DFT results

Crystal	Space group	Theory	Remark	Result
Ga2O5Ti	P2_1	r2SCAN	signs depend on the cell's orientation	r22^ion -1.21 pm/V; r43^ion -0.76 pm/V; r52^ion -1.01 pm/V; r61^ion -0.69 pm/V; r41^ion 0.27 pm/V; r12^ion 0.05 pm/V
CN3Ti4	Pm-3m	r2SCAN	-	vib. free energy (50 K) 76 meV per atom; vib. free energy (100 K) 76 meV per atom; vib. free energy (200 K) 70 meV per atom; vib. free energy (298 K) 59 meV per atom; vib. free energy (600 K) -10 meV per atom; vib. free energy (1000 K) -157 meV per atom